Calculated properties

[r2SCAN+rVV10] hexagonal VAs (vanadium monoarsenide) in P6₃/mmc: site magnetic moment (max.) = 1.53 μ_B, magnetization = 0.00 T, absolute spin polarisation at the Fermi level = 0.00 %, E(lowest non-FM order) − E(FM) = -94 meV per magnetic atom
[r²SCAN] tetragonal NiB (nickel monoboride) in I4₁/amd, (112) facet, no spin: work function Φ = 5.3 eV
[r²SCAN] Pt2Zn in P-3m1, (0001) surface: surface energy γ = 1.0 J/m2
[r²SCAN] tetragonal Ba₃HfO₅ in I4/mcm: atomic volume = 19 A^3/atom